tetragonal BeMgI4 [No. 121] by r2SCAN+rVV10 -> total magnetic moment per atom 0.00 μB per atom
tetragonal W2LuNaO8 [No. 119] by r2SCAN -> total magnetic moment per atom 0.00 μB per atom
trigonal TiRb2F6 [No. 164] by r2SCAN+U -> total magnetic moment per atom 0.00 μB per atom
Gd2O2(CN2) [P-3m1] by r2SCAN+rVV10 -> total magnetic moment per atom 0.00 μB per atom